DFT results

Task: estimate the PBE0-D3(BJ)//ωB97X-D3(BJ) result for the gas-phase dissociation SiH2(NHMe2) → SiH2 + HNMe2 (remark: not checked against measurements).
Answer: BDE at 0 K 1.51 eV

Task: estimate the ωB97M-V//ωB97X-D3(BJ) result for cleavage of the WF₃Cl₂–F bond in gas-phase WF₄Cl₂ (remark: not checked against measurements).
Answer: BDE at 0 K 4.23 eV

Q: What does r2SCAN-D4//ωB97X-D3(BJ) give for cleavage of the IrHCl₂–H bond in gas-phase IrH₂Cl₂ (remark: not checked against measurements)?
A: The BDE at 0 K is 2.74 eV.

Q: What does r2SCAN-D4//ωB97X-D3(BJ) give for the gas-phase dissociation IrF(CO)2 → Ir(CO)2 + F (remark: not checked against measurements)?
A: The BDE at 0 K is 4.99 eV.

Q: What does r2SCAN-D4//ωB97X-D3(BJ) give for cleavage of the MoOCl₂(OH₂)–O bond in gas-phase MoO₂Cl₂(OH₂) (remark: not checked against measurements)?
A: The BDE at 0 K is 5.98 eV.

Q: What does r2SCAN-D4//ωB97X-D3(BJ) give for the gas-phase dissociation NiF(dmap) → NiF + dmap (dmap: 1-dimethylamino-2-propoxo) (remark: not checked against measurements; an electronic state is unsure)?
A: The BDE at 0 K is 4.68 eV.

Task: estimate the B2GP-PLYP-D3(BJ)//ωB97X-D3(BJ) result for the gas-phase dissociation Sn(OtBu)3 → Sn(OtBu)2 + OtBu (remark: not checked against measurements).
Answer: BDE at 0 K 1.47 eV

Q: What does PBE0-D3(BJ)//ωB97X-D3(BJ) give for the gas-phase dissociation SiEt3Cl → SiEt3 + Cl (remark: not checked against measurements)?
A: The BDE at 0 K is 4.98 eV.